non-crystalline ZrF4, ligand transfer F* + SiCl2(CH3)2 → Cl* + SiFCl(CH3)2, which hands Cl to a top Zr atom (originally bonded to 6 F), surface unit cell of 1.39 nm² / r2SCAN+rVV10 (remark: one site of one small amorphous model) / length of the new Cl-Zr bond in the product: 2.32 Å